Simulation summary

[r2SCAN + spin-orbit coupling] Pd5RhFe2 (space group Pbam): orbital moments (spins along b, Fe) = 0.065 μB, orbital moments (spins along b, Rh) = 0.071 μB, orbital moments (spins along a, Fe) = 0.066 μB, orbital moments (spins along a, Rh) = 0.073 μB
[HSE06 + spin-orbit coupling] Cu2ZnGeSe2S2 (space group Fmm2): undoped Seebeck coefficient (600 K) = -488 μV/K, undoped Seebeck coefficient (900 K) = -320 μV/K